Calculated properties

r2SCAN+rVV10 run on Hf₂Si₂O₅N₂ glass, reaction Si-N + H2 → Si-H + H-N of one molecule with one Si-N bond, at one 1.68 Å bond picked as typical, with the attacked Si bonded to 2 O and 2 N, and the leaving N to 2 Si and 1 Hf at angles of 126° and 134° to the bond, in the product (remark: a learned potential made the glass; the attacked bond doesn't fully break) finished: separation between the Si under attack and the departing N = 1.90 Å, distance between the attacked Si and the attacking H of the molecule = 1.48 Å, distance between the molecule's attacking and transferred hydrogen atoms = 3.23 Å, distance between the leaving-group nitrogen and the transferring hydrogen = 1.02 Å